The band of the Si-O stretch of OH bonded to Si (mixed with the bend of OH bonded to Si; motion of the slab's own bonds; 8 modes per cell) at the reacting site after the step O-MoOCl3* + H2O → O-MoOCl2(OH)* + HCl (earlier: MoOCl4 binds at O-H and loses Cl as HCl) on Q³ α-cristobalite SiO2(101) surface (4.9 SiOH nm⁻²) (1.6 nm² cell) was studied in rev-vdW-DF2 (remark: not checked against measurements; the product may have lower forms), where its IR intensity per cell with the field normal to the surface equals 250 km/mol.